DFT results

Q: What does SevenNet-0 (machine-learned potential) give for TaLi2PO6 (R-3, rhombohedral)?
A: The cell volume per atom is 9 Å³/atom.